Q: What does B2GP-PLYP-D3(BJ)//ωB97X-D3(BJ) give for the gas-phase ion-pair formation e⁻ + Pt(CO)2(CNMe) → Pt(CO)2⁺ + CNMe⁻ (as loosely held pieces) + e⁻ (CNMe: methyl isocyanide) (remark: not checked against measurements)?
A: The 0 K thermochemical threshold energy is 10.60 eV.

Task: estimate the CCSD(T)//ωB97X-D3(BJ) result for dissociative electron capture by gaseous WOBr to give WO + Br⁻ (remark: not checked against measurements; some of this molecule's thresholds have a large triples correction; a ground state's spin is unsure).
Answer: 0 K thermochemical threshold energy 0.46 eV